Crystal & Symmetry & Method & Heat of formation [eV/atom] \\
\hline
Cs6TaNbPo8 & P-43m & r²SCAN & -0.79 \\